When gaseous CoCp(NH3) (name: ammine(cyclopentadienyl)cobalt) is calculated with ωB97X-D3(BJ), the Co Hirshfeld charge is 0.04 e, the cyclopentadienyl Hirshfeld charge q(Cp) is -0.31 e, the q_Hirshfeld(NH3) is 0.28 e, the Co Hirshfeld spin population is 1.85, the Hirshfeld spin on Cp is 0.10 and the Hirshfeld ρ_spin(NH3) is 0.04.